formula & space group & case & method & remark & E$_{surf}$ [J/m²] & measured \\
\hline
Sc$_2$InAl$_3$N$_6$(10$\bar{1}$0) & P31m, no. 157 & 4.9 Å thick & PET-OMat-S+D3(BJ) (machine-learned potential) & - & 1.90 & - \\
silicon(IV) oxide (SiO$_2$) & I$\bar{4}$, no. 82 & (110) surface plane, 12.3 Å thick & DFT (LDA) & - & 1.84 & SiO2 (phase not stated): mean surface energy = 0.307 J/m² (silica) \\
α-gallium sesquioxide(0001) & R$\bar{3}$c, no. 167 & 6.8 Å thick & PET-MAD-S 1.6 (machine-learned potential) & - & 1.14 & - \\
ordered Ge$_{0.5}$Si$_{0.5}$O$_2$(001) & P2$_1$/c, no. 14 & 4.7 Å thick & PET-OMAD-S (machine-learned potential) & - & 1.04 & - \\
α-molybdenum diboride(11$\bar{2}$0) & - & 10.6 Å thick & r2SCAN+SOC & doubtful: it includes the strain energy of another functional's geometry & 2.23 & - \\
Li$_2$Si(11$\bar{2}$0) & R$\bar{3}$m, no. 166 & 6.5 Å thick & DFT-PBEsol & - & 0.69 & - \\
WC-type niobium(III) nitride(11$\bar{2}$0) & P$\bar{6}$m2, no. 187 & 5.9 Å thick & SevenNet-0 (machine-learned potential) & - & 2.14 & - \\
CoCrSi$_2$(001) & P2$_1$, no. 4 & 13.6 Å thick & PET-OMat-S (machine-learned potential) & - & 2.10 & - \\
ordered PbSe$_{0.5}$Te$_{0.5}$(11$\bar{2}$0) & R$\bar{3}$m, no. 166 & 4.5 Å thick & DFT-PBE & - & 0.17 & - \\
TiMoC(11$\bar{2}$0) & P3m1, no. 156 & 7.5 Å thick & DFT-PBE & - & 2.95 & - \\
Pt3Se4Te2 & C2/m & (100) surface, 10.1 Å film & DFT-PBEsol & doubtful: it includes the strain energy of another functional's geometry & 0.83 & - \\
NiAgCu$_2$(110) & P4mm, no. 99 & 3.8 Å thick & MACE-MPA-0 (machine-learned potential) & - & 1.24 & - \\